triclinic YPSe3S in No. 2, at 300 kelvin
functional: r²SCAN+rVV10
κL along a in a single 100 nm grain: 2.0 W/mK
lattice thermal conductivity κL of an individual 100 nm crystallite along the b axis: 1.5 W/mK
c-axis lattice thermal conductivity of a single 100 nm grain: 0.52 W/mK

rhombohedral BSeF in No. 160
functional: r²SCAN+rVV10 and r²SCAN
averaged LO-phonon energy ELO: 80 meV